SrTcO$_3$ (space group Pnma) was studied in DFT (r2SCAN), where its enthalpy of formation equals -2.43 eV/atom. MgMn2Rh2P4 (space group P21/m) was studied in r2SCAN+rVV10, where its enthalpy of formation equals -0.62 eV/atom. YFe$_5$ (space group F-43m) was studied in DFT (r2SCAN), where its enthalpy of formation equals 0.09 eV/atom. La$_2$Zn$_3$P$_4$ (space group Pmc2$_1$) was studied in r2SCAN+rVV10, where its enthalpy of formation equals -0.98 eV/atom. TlFeTe₂ (space group C2/m) was studied in r2SCAN+rVV10, where its enthalpy of formation equals -0.19 eV/atom. Within DFT-PBEsol, HfOs$_3$B (space group Pm-3m) is found to have an enthalpy of formation of -0.29 eV/atom. Within DFT (r2SCAN), K$_4$Sr$_8$Nb$_5$V$_7$O$_{36}$ (space group I-4m2) is found to have an enthalpy of formation of -2.96 eV/atom. Tl$_2$Ti$_4$O$_9$ (space group C2/m) was studied in r2SCAN+rVV10, where its enthalpy of formation equals -2.87 eV/atom. Within DFT (r2SCAN), ScZr$_8$Co$_9$Ni$_3$Sn$_9$ (space group P31m) is found to have an enthalpy of formation of -0.50 eV/atom. Within DFT (r2SCAN), EuNi$_3$N$_3$ (space group Pmm2) is found to have an enthalpy of formation of -0.29 eV/atom. Within DFT (r2SCAN), BaY2TiO6 (space group P63/mcm) is found to have an enthalpy of formation of -3.49 eV/atom. Within DFT (r2SCAN), ScV$_2$Ge (space group Pmmm) is found to have an enthalpy of formation of -0.47 eV/atom.